Computed values

PBEsol (partly with r²SCAN force constants) + T-matrix and Boltzmann transport gives Fe on C's site in 4H-SiC (space group P63mc) (4H polytype, quasi-cubic (k) C site, neutral, Fe relaxed off the site, like an interstitial beside a vacancy, 1e20 defects/cm³) (remark: the same calculation in r2SCAN missed its lab check; from a small supercell, whose images affect the defect strongly) an in-plane (⊥ c) lattice thermal conductivity at 300 K of 143 W/m·K and a c-axis lattice thermal conductivity κ_L at 300 K of 134 W/m·K.
HSE06 (partly with r²SCAN force constants) + T-matrix and Boltzmann transport gives Na on Hf's site in monoclinic HfO2 (space group P21/c) (charge -3, no free-carrier scattering, 1e20 defects/cm³, averaged over directions) (remark: the same calculation in r2SCAN missed its lab check on dopants that give free carriers; the defect's scattering is probably a little low; the host's anharmonic force constants fit less well than usual) a lattice thermal conductivity at 300 K with defect scattering from force-constant changes only of 9.61 W/m·K.
HSE06 (partly with r²SCAN force constants) + T-matrix and Boltzmann transport predicts that the B_P defect in GaP (charge -2, no free-carrier scattering, 1e20 defects/cm³) (remark: the same calculation in r2SCAN missed its lab check on dopants that give free carriers) has a κ_lat at 300 K with the defects modeled as pure mass disorder of 106 W/m·K.
HSE06 (partly with r²SCAN force constants) + T-matrix and Boltzmann transport predicts that the Te_C defect in cubic diamond (C) (charge +2, no free-carrier scattering, 1e20 defects/cm³) (remark: the same calculation in r2SCAN missed its lab check on dopants that give free carriers; from a small supercell, whose images affect the defect strongly) has a κ_lat at 300 K with the defects modeled as pure mass disorder of 557 W/m·K and a lattice thermal conductivity at 300 K with defect scattering from force-constant changes only of 1050 W/m·K.
PBEsol (partly with r²SCAN force constants) + T-matrix and Boltzmann transport predicts that a vacancy on N's site in β-Si3N4 (space group P63/m) (6h N site, charge +1, no free-carrier scattering, 1e20 defects/cm³) (remark: the same calculation in r2SCAN missed its lab check on dopants that give free carriers; the defect's scattering is probably a little low; this method makes the pure crystal's conductivity far too high; a lower structure may have been missed; this charge state may not be the stable one) has an in-plane (⊥ c) lattice thermal conductivity at 300 K of 54.6 W/m·K and a c-axis lattice thermal conductivity κ_L at 300 K of 100 W/m·K.
HSE06 (partly with r²SCAN force constants) + T-matrix and Boltzmann transport gives the Y_Ga defect in monoclinic Ga2O3 (octahedral Ga site, neutral, 1e20 defects/cm³, averaged over directions) (remark: the same calculation in r2SCAN missed its lab check) a lattice thermal conductivity at 300 K with a boundary scattering length of 20 nm of 5.11 W/m·K, a lattice thermal conductivity at 300 K with a boundary scattering length of 100 nm of 7.81 W/m·K and a lattice thermal conductivity at 300 K with a boundary scattering length of 1000 nm of 11.5 W/m·K.
PBEsol (partly with r²SCAN force constants) + T-matrix and Boltzmann transport predicts that the Ti_Ga defect in ZnInGaO4 (space group R3m) (ordered model, charge +1, no free-carrier scattering, 1e20 defects/cm³, averaged over directions) (remark: the same calculation in r2SCAN missed its lab check on dopants that give free carriers; the defect's scattering is probably a little low; the real, disordered material conducts heat much less well) has a lattice thermal conductivity at 300 K with defect scattering from force-constant changes only of 22.6 W/m·K.
r²SCAN + T-matrix and Boltzmann transport predicts that the Fe_Al defect in AlAs (charge -1, 4 unpaired electrons, no free-carrier scattering) (remark: this method missed its lab check on dopants that give free carriers; the defect's scattering is probably a little low; leaves out scattering by the defect's spin or reorientation) has a lattice heat conductivity for 1 × 10¹⁷ defects per cubic centimetre at 300 K of 100 W/m·K, a lattice thermal conductivity κ_L (300 K, 1e18 defects/cm³) of 98.4 W/m·K, a κ_lat(300 K) at a defect concentration of 1×10¹⁹ cm⁻³ of 84.4 W/m·K, a κ_ph (T = 300 K, N_def = 1 × 10²⁰ cm⁻³) of 47.5 W/m·K and a lattice thermal conductivity κ_L (300 K, 1e21 defects/cm³) of 19.5 W/m·K.
HSE06 (partly with r²SCAN force constants) + T-matrix and Boltzmann transport gives the W_Al defect in AlN (charge +1, 2 unpaired electrons, no free-carrier scattering, 1e20 defects/cm³, averaged over directions) (remark: the same calculation in r2SCAN missed its lab check on dopants that give free carriers; the defect's scattering is probably a little low; leaves out scattering by the defect's spin or reorientation) a lattice thermal conductivity at 300 K with a boundary scattering length of 20 nm of 28.4 W/m·K, a lattice thermal conductivity at 300 K with a boundary scattering length of 100 nm of 56.0 W/m·K and a lattice thermal conductivity at 300 K with a boundary scattering length of 1000 nm of 79.0 W/m·K.
PBEsol (partly with r²SCAN force constants) + T-matrix and Boltzmann transport gives the F_O defect in MgO (charge +1, no free-carrier scattering, 1e20 defects/cm³) (remark: the same calculation in r2SCAN missed its lab check on dopants that give free carriers; the defect's scattering is probably a little low) a lattice thermal conductivity at 300 K with defect scattering from force-constant changes only of 49.4 W/m·K.
HSE06 (partly with r²SCAN force constants) + T-matrix and Boltzmann transport predicts that the C_Zr defect in monoclinic ZrO2 (neutral, C relaxed off the site, like an interstitial beside a vacancy, 1e20 defects/cm³, averaged over directions) (remark: the same calculation in r2SCAN missed its lab check; the host's anharmonic force constants fit less well than usual) has a κ_lat at 300 K with the defects modeled as pure mass disorder of 10.7 W/m·K and a lattice thermal conductivity at 300 K with defect scattering from force-constant changes only of 8.03 W/m·K.
r²SCAN + T-matrix and Boltzmann transport gives the Nb_In defect in InP (neutral, 2 unpaired electrons, 1e20 defects/cm³) (remark: this method missed its lab check; leaves out scattering by the defect's spin or reorientation) a lattice thermal conductivity at 300 K with a boundary scattering length of 20 nm of 4.29 W/m·K, a lattice thermal conductivity at 300 K with a boundary scattering length of 100 nm of 10.5 W/m·K and a lattice thermal conductivity at 300 K with a boundary scattering length of 1000 nm of 23.6 W/m·K.
HSE06 (partly with r²SCAN force constants) + T-matrix and Boltzmann transport gives Sb on P's site in zinc-blende AlP (space group F-43m) (neutral, 1e20 defects/cm³) (remark: the same calculation in r2SCAN missed its lab check) a κ_lat at 300 K with the defects modeled as pure mass disorder of 46.9 W/m·K and a lattice thermal conductivity at 300 K with defect scattering from force-constant changes only of 88.5 W/m·K.
PBEsol (partly with r²SCAN force constants) + T-matrix and Boltzmann transport gives the As_Al defect in corundum (Al2O3) (charge -2, As relaxed off the site, no free-carrier scattering, 1e20 defects/cm³, averaged over directions) (remark: the same calculation in r2SCAN missed its lab check on dopants that give free carriers; the defect's scattering is probably a little low) a lattice thermal conductivity at 300 K with a boundary scattering length of 20 nm of 9.27 W/m·K, a lattice thermal conductivity at 300 K with a boundary scattering length of 100 nm of 13.7 W/m·K and a lattice thermal conductivity at 300 K with a boundary scattering length of 1000 nm of 19.4 W/m·K.
HSE06 (partly with r²SCAN force constants) + T-matrix and Boltzmann transport predicts that the Ca_Sn defect in rutile SnO2 (space group P4_2/mnm) (charge -2, no free-carrier scattering, 1e20 defects/cm³) (remark: the same calculation in r2SCAN missed its lab check on dopants that give free carriers; the defect's scattering is probably a little low) has an in-plane (⊥ c) lattice thermal conductivity at 300 K of 33.9 W/m·K and a c-axis lattice thermal conductivity κ_L at 300 K of 47.2 W/m·K.
PBEsol (partly with r²SCAN force constants) + T-matrix and Boltzmann transport predicts that Sn on In's site in wurtzite InN (space group P63mc) (charge +1, no free-carrier scattering, 1e20 defects/cm³) (remark: the same calculation in r2SCAN missed its lab check on dopants that give free carriers; the defect's scattering is probably a little low; the host's gap nearly or wholly closes in this functional) has an in-plane (⊥ c) lattice thermal conductivity at 300 K of 91.8 W/m·K and a c-axis lattice thermal conductivity κ_L at 300 K of 98.6 W/m·K.
HSE06 (partly with r²SCAN force constants) + T-matrix and Boltzmann transport predicts that the Pt_Ge defect in Ge (neutral) (remark: the same calculation in r2SCAN missed its lab check; rough, as its electronic state depends on the k-points; rough, as an atom is too loosely held to be harmonic; the force constants are rough) has a lattice heat conductivity for 1 × 10¹⁷ defects per cubic centimetre at 300 K of 64.0 W/m·K, a lattice thermal conductivity κ_L (300 K, 1e18 defects/cm³) of 56.9 W/m·K, a κ_lat(300 K) at a defect concentration of 1×10¹⁹ cm⁻³ of 39.9 W/m·K, a κ_ph (T = 300 K, N_def = 1 × 10²⁰ cm⁻³) of 15.8 W/m·K and a lattice thermal conductivity κ_L (300 K, 1e21 defects/cm³) of 3.16 W/m·K.
HSE06 (partly with r²SCAN force constants) + T-matrix and Boltzmann transport gives interstitial Au in diamond cubic Si (space group Fd-3m) (charge +1, no free-carrier scattering, 1e20 defects/cm³) (remark: the same calculation in r2SCAN missed its lab check on dopants that give free carriers; from a small supercell, whose images affect the defect strongly; rough, as an atom is too loosely held to be harmonic) a lattice thermal conductivity at 300 K with a boundary scattering length of 20 nm of 12.4 W/m·K, a lattice thermal conductivity at 300 K with a boundary scattering length of 100 nm of 22.1 W/m·K and a lattice thermal conductivity at 300 K with a boundary scattering length of 1000 nm of 30.6 W/m·K.
HSE06 (partly with r²SCAN force constants) + T-matrix and Boltzmann transport gives the Pt_In defect in bixbyite In2O3 (S6-symmetric In site, charge +1, no free-carrier scattering) (remark: the same calculation in r2SCAN missed its lab check on dopants that give free carriers; the defect's scattering is probably a little low) a lattice heat conductivity for 1 × 10¹⁷ defects per cubic centimetre at 300 K of 12.8 W/m·K, a lattice thermal conductivity κ_L (300 K, 1e18 defects/cm³) of 12.7 W/m·K, a κ_lat(300 K) at a defect concentration of 1×10¹⁹ cm⁻³ of 12.7 W/m·K, a κ_ph (T = 300 K, N_def = 1 × 10²⁰ cm⁻³) of 12.1 W/m·K and a lattice thermal conductivity κ_L (300 K, 1e21 defects/cm³) of 8.93 W/m·K.
HSE06 (partly with r²SCAN force constants) + T-matrix and Boltzmann transport predicts that B on Ga's site in wurtzite GaN (space group P63mc) (neutral, averaged over directions) (remark: the same calculation in r2SCAN missed its lab check; from a small supercell, whose images affect the defect strongly) has a lattice heat conductivity for 1 × 10¹⁷ defects per cubic centimetre at 300 K of 238 W/m·K, a lattice thermal conductivity κ_L (300 K, 1e18 defects/cm³) of 237 W/m·K, a κ_lat(300 K) at a defect concentration of 1×10¹⁹ cm⁻³ of 222 W/m·K, a κ_ph (T = 300 K, N_def = 1 × 10²⁰ cm⁻³) of 158 W/m·K and a lattice thermal conductivity κ_L (300 K, 1e21 defects/cm³) of 69.2 W/m·K.
PBEsol (partly with r²SCAN force constants) + T-matrix and Boltzmann transport predicts that a vacancy on Sb's site in AlSb (charge +3, no free-carrier scattering) (remark: the same calculation in r2SCAN missed its lab check on dopants that give free carriers; the defect's scattering is probably a little low; rough, as it's largely extrapolated to long waves; a lower structure may have been missed; this charge state may not be the stable one) has a lattice thermal conductivity κ_L (300 K, 1e21 defects/cm³) of 3.28 W/m·K.
r²SCAN + T-matrix and Boltzmann transport gives the B_i defect in zinc blende GeSi (space group F-43m) (ordered model, charge +1, no free-carrier scattering) (remark: this method missed its lab check on dopants that give free carriers; the real, disordered material conducts heat much less well) a lattice heat conductivity for 1 × 10¹⁷ defects per cubic centimetre at 300 K of 128 W/m·K, a lattice thermal conductivity κ_L (300 K, 1e18 defects/cm³) of 126 W/m·K, a κ_lat(300 K) at a defect concentration of 1×10¹⁹ cm⁻³ of 116 W/m·K, a κ_ph (T = 300 K, N_def = 1 × 10²⁰ cm⁻³) of 80.4 W/m·K and a lattice thermal conductivity κ_L (300 K, 1e21 defects/cm³) of 40.1 W/m·K.
r²SCAN + T-matrix and Boltzmann transport gives Al on Zn's site in wurtzite ZnO (space group P63mc) (charge +1, no free-carrier scattering, 1e20 defects/cm³, averaged over directions) (remark: this method missed its lab check on dopants that give free carriers; the defect's scattering is probably a little low) a lattice thermal conductivity at 300 K with a boundary scattering length of 20 nm of 9.76 W/m·K, a lattice thermal conductivity at 300 K with a boundary scattering length of 100 nm of 18.5 W/m·K and a lattice thermal conductivity at 300 K with a boundary scattering length of 1000 nm of 29.8 W/m·K.
PBEsol (partly with r²SCAN force constants) + T-matrix and Boltzmann transport gives the Si_B defect in c-BN (charge +1, no free-carrier scattering, 1e20 defects/cm³) (remark: the same calculation in r2SCAN missed its lab check on dopants that give free carriers; the defect's scattering is probably a little low) a lattice thermal conductivity at 300 K with a boundary scattering length of 20 nm of 60.2 W/m·K, a lattice thermal conductivity at 300 K with a boundary scattering length of 100 nm of 157 W/m·K and a lattice thermal conductivity at 300 K with a boundary scattering length of 1000 nm of 322 W/m·K.